Computed values

Cu2SnSe2S in Cmc21 by HSE06 hybrid DFT -> calculated least direct gap 0.44 eV, calculated band gap with spin-orbit coupling 0.43 eV
Mg2ZrSn(001) in P4/mmm by r2SCAN meta-GGA -> surface energy 1.09 J/m²